DFT results

| Formula | System | Functional | Remark | Result |
|---|---|---|---|---|
| amorphous Ga-Zn oxide (Ga:Zn = 5:1) | O atom (bonded to 3 Ga; 3.60 Å from the defect) at an O vacancy (charge 0; the missing O was bonded to 3 Ga and 1 Zn; nearest metals Ga at 1.6 Å, Ga at 1.8 Å, Ga at 2.1 Å, Zn at 2.7 Å and Ga at 3.5 Å) | r2SCAN | such values missed their lab check; a learned potential made the glass | ¹⁷O quadrupolar coupling constant C_Q 5.76 MHz; EFG tensor asymmetry 0.00 |
| indium gallium oxide (amorphous, 1 In per 2 Ga) | O atom (bonded to 1 In and 2 Ga; 3.62 Å from the defect) at interstitial H (charge -1; as H on metal; nearest metals Ga at 1.8 Å, In at 2.0 Å, In at 2.1 Å, Ga at 3.0 Å and Ga at 3.6 Å) | LAK on r2SCAN geometries | such values missed their lab check; a learned potential made the glass; usually not the lowest form at this charge | ¹⁷O quadrupolar coupling constant C_Q 4.82 MHz |
| gallium zinc oxide (amorphous, 1 Ga per 1 Zn) | O atom (bonded to 2 Ga and 1 Zn; 3.51 Å from the defect) at interstitial H (charge +1; as a hydroxyl; nearest metals Ga at 2.4 Å, Zn at 2.6 Å, Zn at 2.6 Å, Ga at 2.6 Å and Zn at 2.7 Å) | LAK on r2SCAN geometries | such values missed their lab check; a learned potential made the glass | ¹⁷O quadrupolar coupling constant C_Q 5.05 MHz |
| amorphous In-Ga-Zn oxide (In:Ga:Zn = 2:3:1) | O atom (bonded to 3 In and 1 Zn; 3.45 Å from the defect) at an O vacancy (charge +2; the missing O was bonded to 1 In and 2 Ga; nearest metals Ga at 2.2 Å, In at 2.2 Å, Ga at 2.8 Å, Zn at 3.0 Å and In at 3.1 Å) | r2SCAN | such values missed their lab check; a learned potential made the glass | ¹⁷O quadrupolar coupling constant C_Q -2.12 MHz; EFG tensor asymmetry 0.50 |